First-principles data

Calculations on the reaction O-Ni(acac)* + H2O → O-Ni(OH)* + Hacac (co-reactant's ligand exchange; following O-H* + Ni(acac)2 → O-Ni(acac)* + Hacac; the grafted Ni is bonded to one O and one OH of the surface) on α-cristobalite SiO2(101) with 4.9 single silanols per nm² (1.63 nm² cell) with r2SCAN+rVV10 (remark: the saddle may be that of another motion) yield a Bader partial charge of the reacting nickel atom at the transition state of 1.34 e.
Calculations on Si_Hf-O_i in ordered Hf0.5Zr0.5O2 (space group Pc) (polar orthorhombic phase, Hf and Zr in alternate (001) planes, charge -1, spin 1/2, about C1 symmetry, nucleus: O with 1 Si at 1.75 Å, 1 O at 1.98 Å and 2 Zr at 2.14 to 2.29 Å, part of the defect and with the most spin) with DD-PBE0 on HSE06 geometries (remark: this charge is never the stable one) yield an isotropic hyperfine interaction with the oxygen-17 nucleus of -68.7 MHz, an A_dip(¹⁷O) (A∥ = A_iso + 2A_dip) of -80.9 MHz and a net spin within the atom's Voronoi cell of 0.478 electrons.
With r2SCAN, we obtain for an O atom (bonded to 2 In and 2 Ga; 3.83 Å from the defect) at an O vacancy holding one H (charge -1; as H on metal; the missing O was bonded to 1 In and 2 Ga; nearest metals In at 1.7 Å, Ga at 1.9 Å, Ga at 2.4 Å, In at 3.2 Å and Ga at 3.4 Å) in amorphous In-Ga oxide (In:Ga = 2:1) (remark: such values missed their lab check; a learned potential made the glass; it may ionize in a larger cell; metals trap two of the electrons, and in HSE06 such forms are almost never as stable as charge +1) a ¹⁷O quadrupole coupling C_Q (eQV_zz/h) of 0.95 MHz and a quadrupolar asymmetry of 0.68.
Calculations on Ge_La-N_O in A-La2O3 (charge +3, spin 1/2, on the O site with 4 La at a mean 2.39 Å, about C1 symmetry, nucleus: Ge with 3 O at 1.75 to 1.77 Å and 1 N at 1.91 Å, part of the defect, 1.91 Å from the atom with the most spin) with HSE06 yield a CQ(⁷³Ge) of 31.5 MHz, a η_EFG of 0.78, a net spin within the atom's Voronoi cell of 0.001 electrons, a s contribution to the site's PAW-sphere spin magnetisation of -0.005 electrons, a PAW-sphere p spin population of the atom of -0.007 electrons and an atomic d spin population ρd (PAW sphere) of 0.005 electrons.
Calculations on the recoil ejection of HfF3 from the surface of HF-dosed clean amorphous HfO2, 15.1 HF/nm² (outward normal recoil of the entire HfF3 group, E = 14.88 eV (3 Hf-F bonds to the substrate, Hf depth 1.54 Å from the topmost atom), 1.19 nm² lateral cell, 0 K, 1 trajectory, ejected fragment = kicked atoms + ligands carried along − any that split off) with r2SCAN molecular dynamics (remark: may be off, as the trajectory didn't conserve energy well; a learned potential made the glass) yield a maximum force holding the departing fragment back of 4.11 eV/Å and a fragment rise at F_max of 1.92 Å.
With HSE06 on r2SCAN geometries, we obtain for a Zn atom (bonded to 4 O; 3.98 Å from the defect) at an O vacancy (charge 0; the missing O was bonded to 4 Zn; nearest metals Zn at 1.3 Å, Zn at 1.7 Å, Zn at 1.8 Å, Zn at 2.9 Å and Zn at 3.5 Å) in Ga-Zn-O in the amorphous phase (Ga:Zn at. ratio 1:5) (remark: such values missed their lab check; a learned potential made the glass) an electric quadrupole interaction constant C_Q(⁶⁷Zn) of 31.5 MHz.
Calculations on the reaction AlClI3* → AlI3* + Cl* on Al-terminated NiAl(100) with rev-vdW-DF2 (remark: this method missed its lab check; an adsorbate has partly split) yield a forward activation barrier from the adsorbed reactant of 0.19 eV.
With r2SCAN+rVV10, we obtain for the reaction Se-Se + HCl → Se-Cl + H-Se of one molecule with one Se-Se bond in amorphous As2Se3 (at the bond with the lowest transition state found) (remark: barely checked against measurements; a learned potential made the glass; probably about 0.2 eV too low, to judge by coupled cluster on molecules) an E_act with respect to the molecule's most favorable state next to the bond of 0.56 eV.
Calculations on an In atom (with a share of the trapped electrons; neighbours O at 2.05, 2.20, 2.39 and 2.41 Å; nearest metal In at 2.88 Å; 1.31 Å from the defect) at an O vacancy (charge 0; the missing O was bonded to 2 In and 2 Zn; nearest metals In at 1.3 Å, Zn at 2.1 Å, In at 2.4 Å, Zn at 3.1 Å and Zn at 3.1 Å) in a-InGaZnO (In:Ga:Zn = 2:1:3) with HSE06 ΔSCF on r2SCAN geometries (remark: not checked against measurements; a learned potential made the glass) yield an In 3d XPS binding energy shift vs. the mean over In atoms in the defect-free film of -0.33 eV.
Calculations on the InF3 + Si2Cl6 → In(SiCl3)F2 + SiCl3F silylation transition state in the gas phase (on the singlet potential energy surface) with ωB97X-D3(BJ) yield a breaking In–F bond length of 2.23 Å, a MBO(In–F) for the breaking bond of 0.23, a length of the breaking Si–Si bond of 2.72 Å, a Si-Si Mayer bond order (breaking bond) of 0.56, a bond-forming In···Si distance of 3.71 Å and a MBO(In···Si) for the bond being formed of 0.00.
Calculations on subsurface interstitial S under the Ti(0001) surface (1.9 S atoms/nm², most stable site up to 2.15 Å deep) with rev-vdW-DF2 (remark: magnetic, but relaxed without spin) yield a ν_min(S) (lowest of 3 modes, fixed host) of 291 cm⁻¹, a middle of the three vibrational frequencies of S (host atoms fixed) of 326 cm⁻¹ and a frequency ν of the stiffest of the three localized S modes with the host held fixed of 376 cm⁻¹.
With r2SCAN+rVV10, we obtain for the band of the Si-H stretch of SiH bonded to three Si (one mode per cell) at the reacting site after the step BH3(g) → BH2* + H* (at neighbouring atoms of two dimers in one row (bare Si and bare Si)) on otherwise H-passivated Si(001)-(2×1) surface (2.4 nm² supercell) (remark: not checked against measurements; the product may have lower forms) a surface-normal component of the infrared intensity per cell of 11 km/mol.
Calculations on InP (space group P63mc) (hexagonal wurtzite, shear plane (0001), shear direction [1-100], cell otherwise free to deform) with r2SCAN yield a minimum In–P distance at maximum stress among atoms that are neighbors in the unstrained crystal of 2.51 Å and a max. In-P interatomic distance at max. stress (zero-strain neighbor list) of 2.69 Å.
Calculations on Y migration by the vacancy mechanism in zinc-blende GaP (space group F-43m) (path: the lowest for long-range travel, on Ga's site, paired with a vacancy of Ga, charge -3) with PBEsol (remark: not checked against measurements) yield a migration barrier of 2.24 eV, a migration volume (positive if pressure raises the barrier) of -0.9 Å^3, a lowest slope of migration energy vs. tensile biaxial strain in the (001) plane among hop orientations of -47 meV/%, a highest slope of migration energy vs. tensile biaxial strain in the (001) plane among hop orientations of 75 meV/%, a minimum strain derivative of the migration barrier over orientations, uniaxial stress along [110] (tensile strain positive) of -50 meV/% and an upper limit over orientations of the slope of hopping barrier versus tensile strain, uniaxial loading along [110] of 92 meV/%.
With PBEsol, we obtain for the band of the symmetric B-H stretch of BH2 bonded to two Si (one mode per cell) at the reacting site after the step B2H6(g) → BH3* + BH3(g) (at the two atoms of one dimer (bare Si and bare Si)) on Si0.25Ge0.75(001)-(2×1) with all other surface sites capped by H (2.5 nm² supercell) (remark: not checked against measurements; the product may have lower forms; rough, from few k-points) an in-plane infrared intensity Ix + Iy per cell of 1.5 km/mol.
Calculations on OH⁻-mediated Si-Si bond rupture of SiF3-SiH2PH2 in aqueous solution, a cluster model of n-type (P-doped) Si (3 additional explicit water molecules, 1 M etchant, associative mechanism) with LC-ωPBE-D3(BJ)/SMD//B3LYP-D4 (remark: this method missed its lab check) yield a free energy of intermediate 1 (adduct) at 25 °C with respect to the separated reactants of -66.1 kJ/mol, a ΔG(separated reactants → TS2) for Si–Si bond cleavage at 25 °C of 19.4 kJ/mol, a ΔG of the second intermediate vs. separated reactants (bond broken, new group bound to the center, 25 °C) of 6.8 kJ/mol and a free energy of the product complex with respect to the isolated reactants at 25 °C of -168.2 kJ/mol.